formula, symmetry, system, functional, remark, result, experiment
interstitial C at the (101) twin grain boundary in C54-phase TiSi₂, -, "most stable site, one solute atom per 0.80 nm², with a the shortest axis and c the longest", r2SCAN, -, shortest C-Si distance from the solute 1.85 Å; shortest C-Ti distance from the solute 2.07 Å; Bader charge of the C solute -2.78 e; Voronoi volume of the C solute 8.2 Å³, -
Si, -, "Ni at a substitutional site, in its lowest form at each charge", HSE06, the spin is unsure, transition level above valence band (-1/-2) 1.03 eV; pressure coefficient of the transition level's height above the valence band (-1/-2) 15 meV/GPa; pressure coefficient of the transition level's depth below the conduction band (-1/-2) -33 meV/GPa, "Si (Fd-3m): defect level above the valence band = 0.7 eV (for Ni, double acceptor, second ionization)"
O at the coincidence interface of W(001) with TiN(001), -, "most stable interstitial site, one solute atom per 0.80 nm², matched at 8:9 surface cells, rotated by 45°, TiN strained by -0.2% and -0.2%", r2SCAN, "not checked against measurements; an idealized interface, with no sites tried inside the TiN", segregation energy from an interstitial site in bulk W (negative if bound) -3.96 eV, -
TS1 for Si–O bond cleavage in Si(OH)₂F-OSi(OH)₃ (SiO₂ cluster model) by aqueous NH₂O⁻, -, "3 further explicit waters, etchant at 1 mol/L, associative path; at this point: Si-O forms and H transfer", B3LYP-D4/C-PCM, -, Si-O distance (bond to the leaving group) 1.639 Å; magnitude of the imaginary frequency 181 cm-1; Si-O distance (forming bond) 2.336 Å; angle between the forming bond and the bond to the leaving group 85 degrees, -
L11 PtCu, No. 166, "averaged over orientations, single crystal with fully diffuse surfaces", r2SCAN + a Boltzmann size-effect model, not checked against measurements; its bulk resistivity comes from a calculation that missed its lab check, thin-film resistivity at 295 K (5 nm thick) 12.3 μΩ cm; thin-film resistivity at 295 K (10 nm thick) 8.20 μΩ cm; thin-film resistivity at 295 K (20 nm thick) 5.92 μΩ cm; thin-film resistivity at 295 K (50 nm thick) 4.45 μΩ cm, -
monoclinic (P21/c) ZrO2 with Ce on 6.25% of the cation sites, -, "stress-free, one quasi-random Zr30Ce2O64 cell", r2SCAN, not checked against measurements, mean optical permittivity 4.96, -
the product complex of the gas-phase ligand exchange WCl5 + AlH3 → WHCl4 + AlH2Cl, -, doublet, ωB97X-V, -, total Hirshfeld charge on the first reactant's atoms -0.15 e; net spin population on the first reactant's atoms 0.98, -
tellurobismuthite (Bi₂Te₃), -, "B-on-Te substitution, on the 6c site with 3 Bi + 2 Te neighbours at a mean 3.36 Å", r2SCAN+rVV10 with HSE06 band edges, this method missed its lab check on levels, zero phonon line (hole capture at charge +2) 0.58 eV; relaxation energy (hole capture at charge +2) 0.25 eV; mean phonon energy (hole capture at charge +2) 16 meV; lower bound on the Huang Rhys factor (hole capture at charge +2) 15.8; classical barrier to nonradiative capture (hole capture at charge +2) 0.10 eV; emission width at 300 K (hole capture at charge +2) 0.27 eV, -
"Mo(110) surface, no adsorbates or surface termination groups", -, "reaction F* + SiF3* → SiF4 (ligand's removal by a reducing agent's fragment; following SiF4 → SiF3* + F*; the grafted Si is bonded to three Mo of the surface), 1.12 nm² cell", rev-vdW-DF2//r2SCAN+rVV10, not checked against measurements, "reaction energy (to the separated products) 1.21 eV; reaction energy (to the adsorbed products, before desorption) 0.54 eV; desorption energy of the gaseous product 0.67 eV", -
orthorhombic ZrSi₂, No. 63, "Ge-on-Si substitution, the 4c Si site whose nearest neighbor is Si at 2.60 Å", r2SCAN + defect scattering theory, not checked against measurements, residual resistivity in the dilute limit (averaged over directions) 0.396 μΩ cm per at.%; residual resistivity in the dilute limit (along a) 0.257 μΩ cm per at.%; residual resistivity in the dilute limit (along b) 0.726 μΩ cm per at.%; residual resistivity in the dilute limit (along c) 0.206 μΩ cm per at.%, -
MoO₂FCl⁻(g) → MoOFCl⁻(g) + O(g), -, -, ωB97M-V//ωB97X-D3(BJ), "not checked against measurements; unsure, as CCSD(T) disagrees", dissociation energy at 0 K 6.41 eV, -
cubic Al₃Sc, No. 221, "Ta diffusion via vacancies, on Al's site, paired with a vacancy of Al", r2SCAN, this method missed its lab check; sensitive to the numerical settings, activation energy of diffusion at a fixed vacancy concentration 1.45 eV, -